triclinic ordered Zr₀.₅Ti₀.₅SiO₄ [#1] by DFT (PBE) → average distance between Zr and its 4 nearest neighbours 1.948 Å